Calculated properties

Y-Rh-Ga compound Y₆Rh₅Ga (space group C2/m, monoclinic), Ga_Rh× defect (site 3 of 3), 24-atom cell; HSE06; density of states within about 0.4 eV of the Fermi energy 0.438 states/eV per atom
C₂Hf₅N₄V (space group P3m1, trigonal), Vac_N× defect (site 3 of 4), 48-atom cell; r2SCAN; mean outward relaxation of the nearest neighbours around the defect 0.020 Å
Ba-Ir-Sn compound BaIr₂Sn₂ (space group P4/nmm, tetragonal), (100) face, 6.8 Å film; HSE06; computed energy band gap 0.0 eV
NaTlO2 (space group P63/mmc), neutral Na vacancy, 32-atom cell, from the pure elements; HSE06 (remark: doubtful: it includes the strain energy of another functional's geometry); energy of formation 4.5 eV
MgLaNiAl, (110) film, about 8 Å thick (on the ordered crystal's own axes); WC; vacuum work function 3.6 eV
As₃PSi₂Zn₂ (space group C2, monoclinic); HSE06; computed widest band gap in the vicinity of the Fermi level 1.790 eV; computed HOMO-LUMO gap 1.790 eV
L12 Ni₃Pt(111) surface, 4.2 Å film; HSE06; magnetic moment 0.9 μ_B/atom
barium platinum boride (BaPt₄B₄) (space group I4/m, tetragonal), (001) face, 5.3 Å film; r2SCAN+SOC (remark: doubtful: it includes the strain energy of another functional's geometry); γ_surf 1.4 J/m2
Ni₂S₃Se (space group P-3m1, trigonal), two-dimensional crystal, 1 layer; HSE06+D3(BJ); EA 5.0 eV
cubic barium metastannate, W_Ba defect, 1 in 7; r2SCAN (remark: doubtful: the moment doesn't fit the electron count, so bands are partly filled on this k-mesh); total spin magnetic moment of the cell 3.021 Bohr magnetons; max. atomic spin moment ms 1.560 Bohr magnetons
beryllium cadmium selenide (BeCdSe₂) (space group Pmn2₁, orthorhombic); HISS; computed direct gap Eg,dir 2.834 eV
AlPSZn, film, in (11-20) orientation,, about 13 Å thick (on the ordered crystal's own axes); sX-LDA; computed energy band gap 2.2 eV